First-principles data

r2SCAN meta-GGA predicts that Ge3N4(121) surface in #74 has an ionization potential of 5.3 eV.
r²SCAN+rVV10 predicts that Bi4As2S3 in #123 has a magnetic moment of 0.0 μB/atom.
r2SCAN meta-GGA gives Li4Ga3AlGe4 in #121 a formation energy of -0.3 eV/atom.
r2SCAN meta-GGA gives BaCu8Te6S in #200 a volume of 22 Å³/atom.
r2SCAN meta-GGA predicts that Ba2WPN5 in #62 has a cohesive energy of 5.38 eV/atom.
r2SCAN meta-GGA predicts that ZrMoO5 in #15 has a shear modulus of 29 GPa and a Young's modulus of 69 GPa.
r2SCAN meta-GGA predicts that Mn3CoIr4 in #194 has a formation energy of -0.3 eV/atom.
r2SCAN meta-GGA gives K3Ir2O6F3 in R-3c a magnetic moment of 0.4 μB/atom.
r²SCAN+rVV10 gives CuInAlTe4 in #4 a formation energy of -0.4 eV/atom.
r²SCAN+U gives Cu2Ni5O8 in I4/m a volume of 10 Å³/atom.
r2SCAN meta-GGA gives PdGa2O3 in #2 (remark: the magnetic order is undecided) a magnetic moment of 0.1 μB/atom.
r²SCAN+rVV10 predicts that CuAsF5 in P21/m has a largest atomic moment of 0.75 μB, a magnetisation of 0.00 T and a lead of parallel spins over the best other order of -8 meV per magnetic atom.
HSE06 hybrid DFT gives KAuCl4 in Cmcm a magnetic moment of 0.0 μB/atom.
r2SCAN meta-GGA gives BaCr2SnS5 in P-1 (remark: the magnetic order is undecided) a largest atomic moment of 2.80 μB, a magnetisation of 0.32 T and a lead of parallel spins over the best other order of 0.0 meV per magnetic atom.
r²SCAN+rVV10 gives RuIr2O7 in #131 a formation energy of -0.8 eV/atom.
r2SCAN meta-GGA predicts that Zn2SeS(110) surface in #33 has a surface energy of 0.4 J/m2.